First-principles data

rock-salt AgCl, under 6 GPa; DFT (r2SCAN); m$_{h}$* (harmonic average over directions) 0.627 m_e
GaAl$_{3}$N$_{4}$ (I$\bar{4}$2m, tetragonal), -4.5% biaxial strain in (100), no Poisson relaxation; DFT-PBE (remark: doubtful); m$_{h}$* (harmonic average over directions) 0.676 m_e
GaP; SCAN; m$_{h}$* (harmonic average over directions) 0.218 m_e; vs measured: hole mass = 0.6 m_e (cubic)
zinc-blende ZnS; DFT-PBEsol; m$_{h}$* (harmonic average over directions) 0.355 m_e; VRH shear modulus G 34.55 GPa; aggregate Young's modulus Y (VRH) 90.60 GPa; elastic stiffness constant C$_{11}$ 107.9 GPa; elastic stiffness constant C$_{12}$ 66.09 GPa; vs measured: hole mass = 0.59 m_e (zincblende, 300 K), shear modulus = 31.5 GPa (cubic), Young's modulus = 74.5 GPa (zinc blende), C11 = 104 GPa (cubic, single crystal), C12 = 65.3 GPa (cubic, 293 K)
Au$_{2}$S (Pn$\bar{3}$m, cubic), under 1 GPa; PBE+D4; m$_{h}$* (harmonic average over directions) 0.415 m_e
BN (F-43m), +3% biaxial strain in the (110) plane, other dimensions held; DFT-PBE; m$_{h}$* (harmonic average over directions) 0.543 m_e
KInTe2 (I4/mcm), on the lattice of TlInTe2; DFT (LDA); m$_{h}$* (harmonic average over directions) 0.536 m_e
Al$_{2}$AsP (P$\bar{4}$m2, tetragonal); WC; m$_{h}$* (harmonic average over directions) 0.280 m_e
hexagonal La$_{2}$O$_{2}$S, ε$_{biax}$ = +3% in the (0001) plane; DFT (r2SCAN); m$_{h}$* (harmonic average over directions) 2.048 m_e; energy relative to the unstrained structure 18.17 meV per atom; mean in-plane stress σ$_{∥}$ (positive = tensile) 4.728 GPa
MgZnTe$_{2}$ (P$\bar{4}$m2, tetragonal); MS2; m$_{h}$* (harmonic average over directions) 0.327 m_e
rhombohedral KNbO$_{3}$ (R3m, rhombohedral), ε$_{biax}$ = -1.5% in the (0001) plane; DFT-PBE (remark: doubtful); m$_{h}$* (harmonic average over directions) 1.491 m_e
cubic Rb$_{2}$Te; DFT-PBEsol (remark: doubtful); m$_{h}$* (harmonic average over directions) 2.163 m_e
GaAlN2 (R3m), +1.6% biaxial strain in the (0001) plane, other dimensions held; rev-vdW-DF2; m$_{h}$* (harmonic average over directions) 0.472 m_e; energy relative to the unstrained structure 8.147 meV per atom; mean in-plane stress σ$_{∥}$ (positive = tensile) 7.251 GPa
half-Heusler TiNiSn (F$\bar{4}$3m, cubic), under 7.5 GPa; DFT-PBEsol; m$_{h}$* (harmonic average over directions) 0.903 m_e
tetragonal PtS; DFT-PBEsol (remark: doubtful); m$_{h}$* (harmonic average over directions) 0.331 m_e
Al$_{4}$Sb$_{3}$As (R3m, rhombohedral); DFT-PBE; m$_{h}$* (harmonic average over directions) 0.170 m_e; VRH shear modulus G 31.59 GPa; aggregate Young's modulus Y (VRH) 78.90 GPa; elastic stiffness constant C$_{11}$ 98.92 GPa; elastic stiffness constant C$_{12}$ 31.00 GPa
AlAs, under uniaxial strain of -1.2% in the [110] direction; PBEsol+D3; m$_{h}$* (harmonic average over directions) 0.245 m_e
c-BP, under 8 GPa; DFT (LDA); m$_{h}$* (harmonic average over directions) 0.285 m_e
CaMg$_{2}$Sb$_{2}$ (P$\bar{3}$m1, trigonal); WC; m$_{h}$* (harmonic average over directions) 0.209 m_e
rutile GeO$_{2}$, under 1.5 GPa; DFT-PBE; m$_{h}$* (harmonic average over directions) 1.342 m_e
GaScN2 (R3m), on the lattice of GaAlN2; DFT-PBEsol (remark: doubtful); m$_{h}$* (harmonic average over directions) 1.822 m_e
CaGeN$_{2}$ (R$\bar{3}$m, rhombohedral); DFT-PBEsol; m$_{h}$* (harmonic average over directions) 0.818 m_e
3C-SiC, uniaxial strain ∥ [001]: -3%, transverse dimensions constant; GFN1-xTB (tight binding); m$_{h}$* (harmonic average over directions) 0.748 m_e; energy relative to the unstrained structure 10.69 meV per atom; uniaxial stress (+ tensile, − compressive) -10.26 GPa; vs measured: unstrained SiC (3C, F-43m): hole mass = 0.45 m_e
Ca$_{2}$ZnP$_{2}$ (I4/mmm, tetragonal); DFT-PBEsol (remark: doubtful: the gap is so narrow that the bands may be inverted); m$_{h}$* (harmonic average over directions) 0.382 m_e